Ga3 Nb1 Pt12 (P4/mmm) by DFT-r2SCAN => volume 15.1 Å³/atom
Ni3In2Sb (P3m1) by DFT-r2SCAN => volume 17.1 Å³/atom